| crystal | system | method | remark | zinc-67 quadrupolar coupling C_Q [MHz] | asymmetry parameter of the nuclear quadrupole interaction |
|---|---|---|---|---|---|
| InGaZnO4 in a low-density amorphous state at 5.24 g/cm³ | Zn atom (bonded to 4 O; 3.31 Å from the defect) at interstitial H (charge -1; as a hydroxyl; nearest metals Ga at 2.5 Å, Ga at 2.7 Å, In at 2.7 Å, Ga at 3.3 Å and Zn at 3.3 Å) | r²SCAN | such values missed their lab check; a learned potential made the glass; metals trap two of the electrons, and in HSE06 such forms are almost never as stable as charge +1; includes a lasting rearrangement of the glass | 20.6 | 0.86 |